DFT results

Co4Al3Fe [Im-3m, no. 229]; EAM (force field); bulk modulus B0 158 GPa